## free-standing slab model of the anatase (I41/amd) TiO2 (001) surface containing 6 cation layers, 2×2 cell, with 1 × (3 O replaced by 2 N) on each face per 57 Å² cell
LDA on r2SCAN+rVV10 geometries results
remark: not checked against measurements; these methods wrongly put other TiO2 phases below rutile
energy relative to the bulk rutile (P42/mnm) phase and free NH3 and H2O at 0 K: 730.0 meV per cation
energy of the crystal that it was cut from relative to the bulk rutile (P42/mnm) phase: -35.8 meV per cation